DFT results

r2SCAN+rVV10 gives CoCu2Al (C2/m) a near-Fermi-level density of states (DOS, window half-width ≈ 0.2 eV) of 0.421 states/eV per atom, a ⟨v_F⟩ of 4.820 10⁵ m/s, a spin polarization around the Fermi energy of -16.28 % and a maximum site-projected spin moment of 1.166 μB.